We ran PBEsol ΔSCF on HSE06 geometries on an In atom (bonded to 4 O at 2.03 to 2.17 Å; 3.7 Å from the defect's centre; 0.5 Å into the amorphous InGaZnO4 from the interface) at an O vacancy with added N (charge +5; 3.5 Å into the amorphous InGaZnO4 from the interface) in a stack of a-Al2O3-coated a-InGaZnO4 (remark: atoms' shifts narrowly missed their lab check; one small model of the interface; includes a wider rearrangement of the stack; an unsure alignment; atoms move off their sites; the defect has rebonded away from its first site; a final state kept from drawing electrons into an empty level) and found that its core-level In 3d binding-energy shift (relative to the mean line inside the amorphous InGaZnO4 without the defect) is 1.52 eV, its initial-state part of the In 3d shift (relative to the mean line inside the amorphous InGaZnO4 without the defect) is 1.57 eV and its final-state (screening) part of the In 3d shift (relative to the mean line inside the amorphous InGaZnO4 without the defect) is -0.05 eV. We ran rev-vdW-DF2 on HI adsorbed on Al/Co-terminated CoAl(110) precovered with 3.3 I per nm² (0.91 nm² cell) and found that its net Bader charge on the adsorbate is 0.04 e, its work function change on adsorption is -0.33 eV and its highest harmonic wavenumber of the adsorbate is 1795 cm-1.